Compound  Case  Method  Remark  Result
a-HfO₂ on a-InGaZn₄O₇  In atom (bonded to 5 O at 2.11 to 2.20 Å; 5.0 Å from the defect's centre; 2.9 Å into the amorphous InGaZn4O7 from the interface) at an O vacancy with added 2 H (charge +4; 2.0 Å into the amorphous InGaZn4O7 from the interface) in a stack  HSE06 ΔSCF  atoms' shifts narrowly missed their lab check; one small model of the interface; includes a wider rearrangement of the stack; the passivant doesn't stay bonded at the defect  ΔBE(In 3d) vs. the interior mean of defect-free amorphous InGaZn₄O₇ 0.93 eV
amorphous HfO2 on amorphous In2O3  In atom (bonded to 5 O at 2.07 to 2.24 Å; 3.1 Å from the defect's centre; 3.3 Å into the amorphous In2O3 from the interface) at an O vacancy with added N (charge +4; spin moment 1 μB; 0.3 Å into the amorphous In2O3 from the interface) in a stack  PBEsol ΔSCF on HSE06 geometries  atoms' shifts narrowly missed their lab check; one small model of the interface; the mean of any spin-split line; includes a wider rearrangement of the stack; atoms move off their sites  ΔBE(In 3d) vs. the interior mean of defect-free amorphous In₂O₃ 0.35 eV
a-SiO₂ on a-InGaZnO₄  In atom (bonded to 4 O at 1.98 to 2.32 Å; 2.9 Å from the defect's centre; 1.6 Å into the amorphous SiO2 from the interface) at an O vacancy with added N (charge +5; 0.5 Å into the amorphous InGaZnO4 from the interface) in a stack  HSE06 ΔSCF  atoms' shifts narrowly missed their lab check; one small model of the interface; includes a wider rearrangement of the stack; an unsure alignment; atoms move off their sites; the passivant doesn't stay bonded at the defect; includes this model's interface dipole  ΔBE(In 3d) vs. the interior mean of defect-free amorphous InGaZnO₄ 2.17 eV
a-In-Zn-O (cation ratio In:Zn = 2:1)  In atom (with a share of the trapped electrons; neighbours O at 2.13, 2.17 and 2.25 Å; nearest metal Zn at 2.65 Å; 4.25 Å from the defect) at interstitial H (charge -1; as a hydroxyl; nearest metals Zn at 2.4 Å, Zn at 2.5 Å, Zn at 2.5 Å, Zn at 2.6 Å and In at 3.0 Å)  HSE06 ΔSCF on r²SCAN geometries  not checked against measurements; a learned potential made the glass; it may ionize in a larger cell; metals trap two of the electrons, and in HSE06 such forms are almost never as stable as charge +1; without the cell's charged background, about 0.2 eV higher per unit of positive charge  In 3d binding energy relative to the average for indium in the defect-free film -0.71 eV
a-In-Zn-O (cation ratio In:Zn = 1:5)  In atom (with a share of the trapped electrons; neighbours O at 2.19, 2.22, 2.23 and 2.23 Å; nearest metal Zn at 3.05 Å; 2.12 Å from the defect) at an O vacancy (charge 0; the missing O was bonded to 1 In and 3 Zn; nearest metals In at 2.1 Å, Zn at 2.2 Å, Zn at 2.5 Å, Zn at 2.7 Å and Zn at 3.1 Å)  HSE06 ΔSCF on r²SCAN geometries  not checked against measurements; a learned potential made the glass; it may ionize in a larger cell  In 3d binding energy relative to the average for indium in the defect-free film -1.18 eV
amorphous In-Ga-Zn oxide (In:Ga:Zn = 3:1:2)  nearest metal to an H on metal at an O vacancy holding one H (charge -1; with two electrons trapped on metals)  HSE06 ΔSCF on r²SCAN geometries  not checked against measurements; a learned potential made the glass; without the cell's charged background, about 0.2 eV higher per unit of positive charge; most sites may ionize in a larger cell; some sites aren't minima in HSE06; some sites include a lasting rearrangement of the glass; most sites are probably less stable than at charge +1  In 3d XPS binding-energy shift from the element's average in the defect-free film (mean over 7 In-occupied sites) -0.06 eV; In 3d binding energy minus its mean value in the defect-free film (minimum over 7 In sites) -0.22 eV; In 3d BE shift vs. the defect-free film's In mean (highest of 7 sites occupied by In) 0.20 eV; ΔEB(In 3d) averaged over the 4 sites with a first coordination shell of 4 O and 1 H, measured from the mean In value in the film without defects -0.05 eV; ΔEB(In 3d) averaged over the 3 sites with a first coordination shell of 5 O and 1 H, measured from the mean In value in the film without defects -0.07 eV
amorphous mixed oxide of indium, gallium and zinc in the atomic proportions 3:1:1  In atom (with a share of the trapped electrons; neighbours O at 2.09, 2.12 and 2.22 Å; nearest metal Ga at 2.74 Å; 1.74 Å from the defect) at an O vacancy with one H 3.6 Å away (charge -1; as H on metal; the missing O was bonded to 3 In; the metals nearest to the vacant site are Ga at 1.7 Å, In at 1.7 Å, In at 2.3 Å, In at 3.1 Å and In at 3.1 Å)  r²SCAN ΔSCF  not checked against measurements; a learned potential made the glass; it may ionize in a larger cell; metals trap two of the electrons, and in HSE06 such forms are almost never as stable as charge +1; without the cell's charged background, about 0.2 eV higher per unit of positive charge  In 3d binding energy relative to the average for indium in the defect-free film -0.35 eV
a-In-Ga-O (cation ratio In:Ga = 1:1)  In atom (with a share of the trapped electrons; neighbours O at 2.20, 2.27, 2.37 and 2.40 Å; nearest metal Ga at 3.19 Å; 1.95 Å from the defect) at an O vacancy (charge 0; the missing O was bonded to 2 In and 2 Ga; nearest metals In at 2.0 Å, Ga at 2.0 Å, Ga at 2.4 Å, In at 2.9 Å and In at 3.4 Å)  LAK ΔSCF on r²SCAN geometries  not checked against measurements; a learned potential made the glass  In 3d binding energy relative to the average for indium in the defect-free film -0.50 eV
amorphous mixed oxide of indium, gallium and zinc in the atomic proportions 10:1:1  In atom (with a share of the trapped electrons; neighbours O at 2.16, 2.17, 2.25, 2.30 and 2.39 Å; nearest metal In at 2.89 Å; 4.62 Å from the defect) at interstitial H (charge -1; as a hydroxyl; nearest metals Ga at 2.5 Å, In at 2.7 Å, In at 2.9 Å, In at 2.9 Å and In at 2.9 Å)  HSE06 ΔSCF on r²SCAN geometries  not checked against measurements; a learned potential made the glass; metals trap two of the electrons, and in HSE06 such forms are almost never as stable as charge +1; without the cell's charged background, about 0.2 eV higher per unit of positive charge  In 3d binding energy relative to the average for indium in the defect-free film -0.18 eV
a-In-Ga-O (cation ratio In:Ga = 3:1)  In atom (with a share of the trapped electrons; neighbours O at 2.14, 2.31, 2.31 and 2.45 Å; nearest metal In at 2.91 Å; 4.28 Å from the defect) at interstitial H (charge -1; as a hydroxyl; nearest metals Ga at 2.7 Å, Ga at 2.7 Å, In at 2.8 Å, In at 2.8 Å and Ga at 3.2 Å)  HSE06 ΔSCF on r²SCAN geometries  not checked against measurements; a learned potential made the glass; metals trap two of the electrons, and in HSE06 such forms are almost never as stable as charge +1; includes a lasting rearrangement of the glass; without the cell's charged background, about 0.2 eV higher per unit of positive charge  In 3d binding energy relative to the average for indium in the defect-free film -0.17 eV
a-In-Ga-O (cation ratio In:Ga = 2:1)  In atom (neighbours O at 2.09, 2.17, 2.18, 2.22 and 2.23 Å; H at 1.94 Å; nearest metal Ga at 3.09 Å; 1.94 Å from the defect) at an O vacancy holding two H (charge +2; as one H on metal and a hydroxyl; the missing O was bonded to 4 In; nearest metals In at 2.1 Å, In at 2.2 Å, In at 2.5 Å, In at 2.6 Å and Ga at 3.6 Å)  LAK ΔSCF on r²SCAN geometries  not checked against measurements; a learned potential made the glass; without the cell's charged background, about 0.2 eV higher per unit of positive charge  In 3d binding energy relative to the average for indium in the defect-free film -0.10 eV
amorphous mixed oxide of indium, gallium and zinc in the atomic proportions 2:1:3  In atom (with a share of the trapped electrons; neighbours O at 2.21, 2.22, 2.23, 2.27 and 2.46 Å; nearest metal Ga at 3.02 Å; 5.73 Å from the defect) at an O vacancy holding one H (charge -1; as H on metal; the missing O was bonded to 2 In and 2 Zn; nearest metals Zn at 1.8 Å, Zn at 1.9 Å, In at 2.4 Å, In at 3.1 Å and Zn at 3.5 Å)  r²SCAN ΔSCF  not checked against measurements; a learned potential made the glass; the structure isn't a minimum in HSE06; it may ionize in a larger cell; metals trap two of the electrons, and in HSE06 such forms are almost never as stable as charge +1; without the cell's charged background, about 0.2 eV higher per unit of positive charge  In 3d binding energy relative to the average for indium in the defect-free film -0.46 eV